First-principles data

When Cu2Ag2Au3 in Cmmm, #65 is calculated with r2SCAN meta-GGA, the ε″ (interband, 3 eV) is 6.5 and the ε″ (interband, 5 eV) is 4.2.
We ran r2SCAN+rVV10 on Ba2Ag4Sb3As in P-4m2, #115 and found that its ε″ (interband, 0.5 eV) is 50, its ε″ (interband, 0.75 eV) is 26, its ε″ (interband, 1 eV) is 11, its ε″ (interband, 1.25 eV) is 6.6, its ε″ (interband, 1.5 eV) is 4.6 and its ε″ (interband, 2 eV) is 7.0.
We ran r2SCAN meta-GGA on Y2Co3Al14 in P63/mmc, #194 and found that its ε″ (interband, 0.5 eV) is 75, its ε″ (interband, 0.75 eV) is 53, its ε″ (interband, 1 eV) is 38, its ε″ (interband, 1.25 eV) is 41, its ε″ (interband, 1.5 eV) is 37 and its ε″ (interband, 2 eV) is 29.
When LaMgZn2Ga2 in P-3m1, #164 is calculated with r2SCAN meta-GGA, the ε″ (interband, 0.5 eV) is 39, the ε″ (interband, 0.75 eV) is 21, the ε″ (interband, 1 eV) is 21, the ε″ (interband, 1.25 eV) is 32, the ε″ (interband, 1.5 eV) is 28 and the ε″ (interband, 2 eV) is 28.
We ran r2SCAN meta-GGA on ScZrNiCu in Amm2, #38 and found that its ε″ (interband, 3 eV) is 13 and its ε″ (interband, 5 eV) is 7.5.
We ran r2SCAN meta-GGA on Ca3Mg4Sn4 in Immm and found that its ε″ (interband, 0.5 eV) is 2.1, its ε″ (interband, 0.75 eV) is 2.0, its ε″ (interband, 1 eV) is 3.1, its ε″ (interband, 1.25 eV) is 6.5, its ε″ (interband, 1.5 eV) is 11 and its ε″ (interband, 2 eV) is 28.
When BaMgPd2 in R-3m, #166 is calculated with r2SCAN meta-GGA, the ε″ (interband, 3 eV) is 8.2 and the ε″ (interband, 5 eV) is 3.2.
We ran r2SCAN meta-GGA on Nb3V3Ir2 in R32, #155 and found that its ε″ (interband, 3 eV) is 17 and its ε″ (interband, 5 eV) is 14.
When Ni2IrZn4 in I4/mmm, #139 is calculated with r2SCAN meta-GGA, the ε″ (interband, 3 eV) is 7.1 and the ε″ (interband, 5 eV) is 9.3.
When Y2InAl2 in P4/mbm, #127 is calculated with r2SCAN meta-GGA, the ε″ (interband, 0.5 eV) is 31, the ε″ (interband, 0.75 eV) is 34, the ε″ (interband, 1 eV) is 37, the ε″ (interband, 1.25 eV) is 33, the ε″ (interband, 1.5 eV) is 23 and the ε″ (interband, 2 eV) is 22.
When La3Ni8Ag in R3m, #160 is calculated with r2SCAN meta-GGA, the ε″ (interband, 3 eV) is 15 and the ε″ (interband, 5 eV) is 8.7.
We ran r2SCAN meta-GGA on Cu7Al in Fm-3m, #225 and found that its ε″ (interband, 0.5 eV) is 86, its ε″ (interband, 0.75 eV) is 31, its ε″ (interband, 1 eV) is 12, its ε″ (interband, 1.25 eV) is 7.4, its ε″ (interband, 1.5 eV) is 5.3 and its ε″ (interband, 2 eV) is 6.0.
We ran r2SCAN meta-GGA on Y4PS2 in C2/m, #12 and found that its ε″ (interband, 3 eV) is 6.2 and its ε″ (interband, 5 eV) is 5.8.
We ran r2SCAN meta-GGA on Zr3Co2Ir in Cmmm, #65 and found that its ε″ (interband, 0.5 eV) is 43, its ε″ (interband, 0.75 eV) is 33, its ε″ (interband, 1 eV) is 24, its ε″ (interband, 1.25 eV) is 20, its ε″ (interband, 1.5 eV) is 18 and its ε″ (interband, 2 eV) is 17.
We ran r2SCAN meta-GGA on La3CoIn in R-3c, #167 and found that its ε″ (interband, 3 eV) is 12 and its ε″ (interband, 5 eV) is 7.5.
When MnRhAu2 in P4/mmm, #123 is calculated with r2SCAN meta-GGA, the ε″ (interband, 0.5 eV) is 55, the ε″ (interband, 0.75 eV) is 39, the ε″ (interband, 1 eV) is 38, the ε″ (interband, 1.25 eV) is 25, the ε″ (interband, 1.5 eV) is 23 and the ε″ (interband, 2 eV) is 28.
When Cu2AgAu2Al2 in C2/m is calculated with r2SCAN meta-GGA, the ε″ (interband, 0.5 eV) is 75, the ε″ (interband, 0.75 eV) is 52, the ε″ (interband, 1 eV) is 41, the ε″ (interband, 1.25 eV) is 40, the ε″ (interband, 1.5 eV) is 27 and the ε″ (interband, 2 eV) is 14.
When BaAu2Ga3 in P6/mmm is calculated with r2SCAN meta-GGA, the ε″ (interband, 0.5 eV) is 62, the ε″ (interband, 0.75 eV) is 40, the ε″ (interband, 1 eV) is 40, the ε″ (interband, 1.25 eV) is 30, the ε″ (interband, 1.5 eV) is 21 and the ε″ (interband, 2 eV) is 16.
When PdBi4 in P4/nbm is calculated with r2SCAN+rVV10, the ε″ (interband, 0.5 eV) is 87, the ε″ (interband, 0.75 eV) is 60, the ε″ (interband, 1 eV) is 50, the ε″ (interband, 1.25 eV) is 40, the ε″ (interband, 1.5 eV) is 30 and the ε″ (interband, 2 eV) is 32.
We ran r2SCAN meta-GGA on Pd3CuZn12 in P4/mmm, #123 and found that its ε″ (interband, 3 eV) is 8.8 and its ε″ (interband, 5 eV) is 6.6.
When Y2RuIn8 in P4/mmm, #123 is calculated with r2SCAN meta-GGA, the ε″ (interband, 3 eV) is 12 and the ε″ (interband, 5 eV) is 7.8.
We ran r2SCAN meta-GGA on SrPdPtIn2 in P4/nmm, #129 and found that its ε″ (interband, 0.5 eV) is 86, its ε″ (interband, 0.75 eV) is 57, its ε″ (interband, 1 eV) is 36, its ε″ (interband, 1.25 eV) is 22, its ε″ (interband, 1.5 eV) is 16 and its ε″ (interband, 2 eV) is 11.
When Ag5As in Cm, #8 is calculated with r2SCAN meta-GGA, the ε″ (interband, 0.5 eV) is 51, the ε″ (interband, 0.75 eV) is 45, the ε″ (interband, 1 eV) is 37, the ε″ (interband, 1.25 eV) is 36, the ε″ (interband, 1.5 eV) is 31 and the ε″ (interband, 2 eV) is 21.
We ran r2SCAN meta-GGA on Ca2IrZn3Ge4 in P-4m2 and found that its ε″ (interband, 0.5 eV) is 63, its ε″ (interband, 0.75 eV) is 38, its ε″ (interband, 1 eV) is 36, its ε″ (interband, 1.25 eV) is 29, its ε″ (interband, 1.5 eV) is 17 and its ε″ (interband, 2 eV) is 11.
We ran r2SCAN meta-GGA on CoNiRh2 in P4/mmm, #123 and found that its ε″ (interband, 0.5 eV) is 55, its ε″ (interband, 0.75 eV) is 50, its ε″ (interband, 1 eV) is 44, its ε″ (interband, 1.25 eV) is 45, its ε″ (interband, 1.5 eV) is 39 and its ε″ (interband, 2 eV) is 30.
When Zr2NbC2 in C2/m is calculated with r2SCAN meta-GGA, the ε″ (interband, 0.5 eV) is 49, the ε″ (interband, 0.75 eV) is 36, the ε″ (interband, 1 eV) is 31, the ε″ (interband, 1.25 eV) is 23, the ε″ (interband, 1.5 eV) is 18 and the ε″ (interband, 2 eV) is 13.
When Ca2PtAl4Ge2 in I4/mmm, #139 is calculated with r2SCAN meta-GGA, the ε″ (interband, 3 eV) is 19 and the ε″ (interband, 5 eV) is 9.3.
We ran r2SCAN meta-GGA on SrCu4As2 in R-3m, #166 and found that its ε″ (interband, 3 eV) is 10 and its ε″ (interband, 5 eV) is 7.8.
When Mg14ZrSn in Amm2, #38 is calculated with r2SCAN meta-GGA, the ε″ (interband, 3 eV) is 7.3 and the ε″ (interband, 5 eV) is 1.6.
We ran r2SCAN meta-GGA on ZnMn4S8 in F-43m, #216 and found that its ε″ (interband, 0.5 eV) is 34, its ε″ (interband, 0.75 eV) is 15, its ε″ (interband, 1 eV) is 8.3, its ε″ (interband, 1.25 eV) is 4.8, its ε″ (interband, 1.5 eV) is 7.3 and its ε″ (interband, 2 eV) is 7.9.
We ran r2SCAN meta-GGA on Sc3MgGa12 in P4/mmm, #123 and found that its ε″ (interband, 3 eV) is 13 and its ε″ (interband, 5 eV) is 7.3.
We ran r2SCAN meta-GGA on MgRh4 in I4/m, #87 and found that its ε″ (interband, 0.5 eV) is 143, its ε″ (interband, 0.75 eV) is 100, its ε″ (interband, 1 eV) is 84, its ε″ (interband, 1.25 eV) is 73, its ε″ (interband, 1.5 eV) is 63 and its ε″ (interband, 2 eV) is 35.